Computed values

We ran r2SCAN+rVV10 on Pt(001)/WC-terminated W₂C(110) (ζ-Fe2N type) (remark: this method failed its lab check) and found that its work of separation is 4.74 J/m², its work of adhesion (at most twice the metal's surface energy) is 4.74 J/m² and its contact angle is 26 degrees.

When the LaCd(100)/Cu₂HgSiTe₄(001) interface is calculated with r2SCAN+rVV10 (remark: this method failed a lab check: work of separation), the work of separation is 2.56 J/m².

We ran r2SCAN+rVV10 on R-3m Bi2Se3(0001) on R-3m BaGeF6(11-20) and found that its work of separation is 0.20 J/m², its shortest distance across is 2.91 Å and its interface dipole is 0.01 eV.

We ran r2SCAN+rVV10 on the Mo₂GaC(101̄0)/ScAl₃C₃(0001) interface (remark: this method failed a lab check: work of separation) and found that its work of separation is 1.16 J/m².

When R-3m CdCN2(01-12) on Pa-3 ZnSe2(110) is calculated with r2SCAN+rVV10, the work of separation is 0.56 J/m², the shortest distance across is 2.04 Å and the interface dipole is -0.25 eV.

When the AgCuS(100)/LaNbO₄(221̄) interface is calculated with r2SCAN+rVV10, the work of separation is 0.80 J/m², the shortest distance across is 1.94 Å and the interface dipole is 0.20 eV.

We ran r2SCAN+rVV10 on the NbAs₂(201̄)/CuAlSe₂(101) interface (remark: this method failed a lab check: work of separation) and found that its work of separation is 0.90 J/m².

When the WSi₂(001)/InGaN₂(010) [wurtzite (10-10)] interface is calculated with r2SCAN+rVV10 (remark: this method failed a lab check: work of separation), the work of separation is 2.82 J/m².

When Fm-3m Pd(111) on Ibam Ti6Ge5(110) is calculated with r2SCAN+rVV10, the work of separation is 4.39 J/m², the shortest distance across is 2.31 Å and the contact potential is 0.69 eV.

When the Mo₃Te₄(011̄2)/trigonal La₂O₃(0001) interface is calculated with r2SCAN+rVV10 (remark: this method failed a lab check: work of separation), the work of separation is 0.43 J/m².

We ran r2SCAN+rVV10 on P63/mmc Mg(0001) on P4/nmm SrTiN2(001) (remark: this method failed a lab check: work of separation) and found that its work of separation is 0.76 J/m².

We ran r2SCAN+rVV10 on the TiO(201̄)/AlSb(100) interface (remark: this method failed a lab check: work of separation) and found that its work of separation is 1.53 J/m².

When P-62m Pd2Ge(10-11) on Fd-3m TiW(110) [bcc (110)] is calculated with r2SCAN+rVV10, the work of separation is 3.61 J/m², the shortest distance across is 2.56 Å and the contact potential is -0.08 eV.

When P-3m1 CaMg2N2(0001) on P-3m1 CaMg2Sb2(0001) is calculated with r2SCAN+rVV10, the work of separation is 0.91 J/m², the shortest distance across is 2.13 Å and the interface dipole is -1.07 eV.

When R-3m KSmS2(10-14) on Pnnm In4Te3(010) is calculated with r2SCAN+rVV10, the work of separation is 0.28 J/m², the shortest distance across is 2.84 Å and the interface dipole is -1.06 eV.

We ran r2SCAN+rVV10 on the KBiS₂(112̄0)/MgTe(101̄0) interface and found that its work of separation is 0.50 J/m², its shortest distance across is 2.45 Å and its interface dipole is -1.42 eV.

When the cubic CdS(110)/CdSnAs₂(110) interface is calculated with r2SCAN+rVV10, the work of separation is 1.15 J/m², the shortest distance across is 2.54 Å and the interface dipole is 0.22 eV.

When the Ta₃N₅(001)/GeSb₂Te₄(0001) interface is calculated with r2SCAN+rVV10, the work of separation is 0.59 J/m², the shortest distance across is 2.97 Å and the interface dipole is 0.43 eV.

When Pm-3m TiIr3(100) on Fm-3m LaSe(100) is calculated with r2SCAN+rVV10, the work of separation is 2.86 J/m², the shortest distance across is 2.68 Å and the contact potential is 2.80 eV.

We ran r2SCAN+rVV10 on I41/amd YSi2(001) on Fm-3m RbCl(100) (remark: this method failed a lab check: work of separation) and found that its work of separation is 0.28 J/m².

We ran r2SCAN+rVV10 on CuAu(101) on ScN(001) (rock salt structure) (remark: this method failed its lab check) and found that its work of separation is 1.56 J/m², its work of adhesion (at most twice the metal's surface energy) is 1.56 J/m² and its contact angle is 84 degrees.

We ran r2SCAN+rVV10 on the CaGeN₂(110)/InSe(0001) [P6̄m2] interface and found that its work of separation is 0.36 J/m², its shortest distance across is 3.06 Å and its interface dipole is -0.27 eV.

When the ScAl₃N₄(010) [wurtzite (11-20)]/TlSe(110) interface is calculated with r2SCAN+rVV10, the work of separation is 0.49 J/m², the shortest distance across is 2.58 Å and the interface dipole is 0.02 eV.

We ran r2SCAN+rVV10 on P4/mmm CoPt(100) on Ia-3 Dy2O3(110) (remark: this method failed a lab check: work of separation) and found that its work of separation is 1.97 J/m².